- LiNbO3-type ZnGeO3 (R3c): r²SCAN+rVV10 K$_0$ 232 GPa
- YMg4Pd (Pmma): r2SCAN K$_0$ 53 GPa